DFT results

With r²SCAN, we obtain for BiMg2AlO6 (space group R3) an E_f of -2.3 eV atom⁻¹.
Calculations on La2Ag2Zn (space group P4/mbm, #127) with r²SCAN yield an E_f of -0.2 eV atom⁻¹.
Calculations on BaCu4S3 (space group P4/mmm, #123) with r²SCAN yield an E_f of -0.7 eV atom⁻¹.
Calculations on TlHf2Te6 (space group Amm2) with r²SCAN+rVV10 yield an E_f of -0.7 eV atom⁻¹.